{"formula": "SnO2(N2O4)", "sg": "Pca2_1", "xc": "r2SCAN+rVV10", "E_form [eV per atom]": -0.7}
{"formula": "Pt3P7", "sg": "P1", "xc": "r2SCAN+rVV10", "E_form [eV per atom]": -0.7}
{"formula": "Mn5NiSi6", "sg": "P2_1", "xc": "r²SCAN", "E_form [eV per atom]": -0.3}
{"formula": "As3F", "sg": "P-3", "xc": "r2SCAN+rVV10", "E_form [eV per atom]": -0.7}